Simulation summary

We ran PBEsol on HfO₂:Si (6.25 cat%) in the monoclinic P21/c phase (in-plane cell vectors of the polar phase's (001) plane scaled by 0% biaxial strain, own orientation of lowest energy, one special quasi-random Hf₃₀Si₂O₆₄ cell) (remark: not checked against measurements) and found that its ⟨ε^S⟩, static relative permittivity is 17.8, its low-frequency clamped dielectric constant normal to the film, long and twofold axes in-plane is 20.9, its one third of the trace of the optical dielectric tensor is 4.87, its lowest principal low-frequency permittivity at constant strain, electronic plus ionic is 15.2, its intermediate principal static dielectric constant at constant strain is 17.2 and its highest principal component of the static clamped-strain permittivity is 21.0.

When RP-structured Ba₂TiO₄ ((001) film at +2% biaxial strain, space group Cmcm, the ideal Ruddlesden-Popper cell's axes a ≤ b, single domain at 0 K and fixed strain) is calculated with PBEsol (remark: the same calculation in r2SCAN+rVV10 missed its lab check), the mean static relative permittivity is 34.2, the static dielectric constant perpendicular to the film is 19.2, the static dielectric tensor component εaa is 41.7, the zero-frequency dielectric constant for E ∥ b is 41.7 and the c-axis static κ is 19.2.

We ran PBEsol on tetragonal ZrO₂:In,Ta (P42/nmc, 3.12% In and 3.12% Ta relative to all cations) (0 GPa, Zr₃₀InTaO₆₄ quasirandom supercell, single configuration) (remark: the same calculation in r2SCAN+rVV10 missed its lab check; functionals disagree widely) and found that its ⟨ε^S⟩, static relative permittivity is 71.9, its lowest principal low-frequency permittivity at constant strain, electronic plus ionic is 19.8, its intermediate principal static dielectric constant at constant strain is 88.5 and its highest principal component of the static clamped-strain permittivity is 107.3.

We ran r2SCAN on vacancy-compensated Lu-doped ZrO₂ (monoclinic, P21/c) with 12.5% Lu on cation sites and 3.12% vacancies on O sites (0 GPa, Zr₂₈Lu₄O₆₂ quasirandom supercell, single configuration) and found that its ⟨ε^S⟩, static relative permittivity is 19.1, its lowest principal low-frequency permittivity at constant strain, electronic plus ionic is 16.3, its intermediate principal static dielectric constant at constant strain is 20.3 and its highest principal component of the static clamped-strain permittivity is 20.8.

We ran PBEsol on m-Hf₀.₅Zr₀.₅O₂ (space group P21/c) with substitutional Gd at 3.12% and Sc at 3.12% of cation sites plus charge-compensating vacancies at 1.56% of O sites (0 GPa, Hf₁₅Zr₁₅GdScO₆₃ quasirandom supercell, single configuration) and found that its ⟨ε^S⟩, static relative permittivity is 19.2, its lowest principal low-frequency permittivity at constant strain, electronic plus ionic is 16.0, its intermediate principal static dielectric constant at constant strain is 20.0 and its highest principal component of the static clamped-strain permittivity is 21.7.

We ran r2SCAN+rVV10 with PBEsol's Born charges and ε∞ on a rutile TiO₂ supercell (16 formula units) containing 1 oxygen vacancy and 2 Dy substituting for Ti (lowest-energy configuration found, relaxed to zero stress, space group P1, ideal rutile axes with a ≤ b, single domain at 0 K and constant strain) (remark: this method missed its lab check; the rutile cell is partly reconstructed; the rutile cell can't hold a distortion that may lower it; the cell is polar, so this may be a frozen ferroelectric's response; undoped rutile TiO2 comes out much too soft) and found that its mean static relative permittivity is 83.7, its static dielectric tensor component εaa is 67.8, its zero-frequency dielectric constant for E ∥ b is 62.6 and its c-axis static κ is 121.

We ran PBEsol on HfO₂:Ti (6.25 cat%) in the monoclinic P21/c phase (in-plane cell vectors of the polar phase's (111) plane scaled by -1% biaxial strain, own orientation of lowest energy, one special quasi-random Hf₃₀Ti₂O₆₄ cell) (remark: not checked against measurements; the monoclinic phase is strongly distorted) and found that its ⟨ε^S⟩, static relative permittivity is 23.4, its static permittivity normal to the film at fixed strain, with its long axis at about 55° to the film's normal, its twofold axis at about 55° to the film's normal and the normal within its acute angle is 21.2, its one third of the trace of the optical dielectric tensor is 5.06, its lowest principal low-frequency permittivity at constant strain, electronic plus ionic is 16.2, its intermediate principal static dielectric constant at constant strain is 22.8 and its highest principal component of the static clamped-strain permittivity is 31.1.

We ran HSE06 on tetragonal (P42/nmc) ZrO2 with Gd on 6.25% of the cation sites, Sc on 6.25% of the cation sites and compensating vacancies on 3.12% of the O sites (stress-free, one quasi-random Zr28Gd2Sc2O62 cell) (remark: the same calculation in r2SCAN+rVV10 missed its lab check; the tetragonal cell is distorted, and is tetragonal only on average) and found that its ⟨ε^S⟩, static relative permittivity is 30.5, its lowest principal low-frequency permittivity at constant strain, electronic plus ionic is 27.3, its intermediate principal static dielectric constant at constant strain is 27.8 and its highest principal component of the static clamped-strain permittivity is 36.6.

We ran LDA on perovskite BaTiO₃ with 7 Ti replaced by Hf in a supercell of 8 formula units (single SQS cell clamped at its stress-free shape and volume, P4/m space group, pseudocubic setting with a ≤ b ≤ c, one domain, T = 0 K) (remark: the same calculation in r2SCAN+rVV10 missed its lab check; its symmetry isn't settled) and found that its mean static relative permittivity is 92.6, its static dielectric tensor component εaa is 91.6, its zero-frequency dielectric constant for E ∥ b is 91.6 and its c-axis static κ is 94.6.

When charge-compensated Ca-doped tetragonal HfO₂ (P42/nmc) with Ca on 6.25% of cation sites and vacancies on 3.12% of O sites (0 GPa, Hf₃₀Ca₂O₆₂ quasirandom supercell, single configuration) is calculated with PBEsol (remark: the same calculation in r2SCAN+rVV10 missed its lab check; the tetragonal cell is distorted, and is tetragonal only on average), the ⟨ε^S⟩, static relative permittivity is 28.9, the lowest principal low-frequency permittivity at constant strain, electronic plus ionic is 26.2, the intermediate principal static dielectric constant at constant strain is 27.5 and the highest principal component of the static clamped-strain permittivity is 32.8.

When SrHfO₃ (perovskite, 8 f.u.) with Hf-for-Sr substitution (×1) and Sr vacancy (×1) (lowest arrangement found, stress-free, space group Pmm2, pseudocubic axes a ≤ b ≤ c, single domain at 0 K and fixed strain) is calculated with r2SCAN+rVV10 with PBEsol's Born charges and ε∞ (remark: this method missed its lab check), the mean static relative permittivity is 25.5, the static dielectric tensor component εaa is 30.1, the zero-frequency dielectric constant for E ∥ b is 23.4 and the c-axis static κ is 23.1.

When ZrO₂:(Lu,Nb) in the polar Pca2₁ phase, on 3.12% and 3.12% of cation sites respectively (0 GPa, Zr₃₀LuNbO₆₄ quasirandom supercell, single configuration) is calculated with r2SCAN+rVV10, the ⟨ε^S⟩, static relative permittivity is 25.3, the long-axis (a) static dielectric constant, strain-clamped is 21.7, the κ along b (static, fixed strain) is 27.3 and the static relative permittivity εr along the polar c-axis at constant strain is 27.0.

We ran r2SCAN+rVV10 on aluminum and fluorine co-doped monoclinic ZrO₂ (P21/c) with cation-site and anion-site dopant fractions of 12.5% and 6.25% respectively (0 GPa, Zr₂₈Al₄O₆₀F₄ quasirandom supercell, single configuration) and found that its ⟨ε^S⟩, static relative permittivity is 18.7, its lowest principal low-frequency permittivity at constant strain, electronic plus ionic is 15.6, its intermediate principal static dielectric constant at constant strain is 19.3 and its highest principal component of the static clamped-strain permittivity is 21.1.

When tetragonal (P42/nmc) Hf0.5Zr0.5O2 with N on 9.38% of the anion sites and compensating vacancies on 4.69% of the O sites (stress-free, one quasi-random Hf16Zr16O55N6 cell) is calculated with r2SCAN+rVV10 (remark: this method missed its lab check), the ⟨ε^S⟩, static relative permittivity is 35.7, the lowest principal low-frequency permittivity at constant strain, electronic plus ionic is 22.7, the intermediate principal static dielectric constant at constant strain is 34.8 and the highest principal component of the static clamped-strain permittivity is 49.6.

When vacancy-compensated Yb-doped Pca2₁ HfO₂, Yb on 6.25% of cation sites and vacancies on 1.56% of O sites (0 GPa, Hf₃₀Yb₂O₆₃ quasirandom supercell, single configuration) is calculated with HSE06, the ⟨ε^S⟩, static relative permittivity is 20.7, the long-axis (a) static dielectric constant, strain-clamped is 18.3, the κ along b (static, fixed strain) is 22.0 and the static relative permittivity εr along the polar c-axis at constant strain is 21.9.

We ran r2SCAN+rVV10 on HfO₂:Ce (12.5 cat%) in the monoclinic P21/c phase (in-plane cell vectors of the polar phase's (001) plane scaled by 0% biaxial strain, own orientation of lowest energy, one special quasi-random Hf₂₈Ce₄O₆₄ cell) (remark: not checked against measurements) and found that its ⟨ε^S⟩, static relative permittivity is 19.1, its static permittivity normal to the film at fixed strain, with its long axis along the film's normal and its twofold axis in the film's plane is 16.6, its one third of the trace of the optical dielectric tensor is 4.87, its lowest principal low-frequency permittivity at constant strain, electronic plus ionic is 16.2, its intermediate principal static dielectric constant at constant strain is 20.2 and its highest principal component of the static clamped-strain permittivity is 21.0.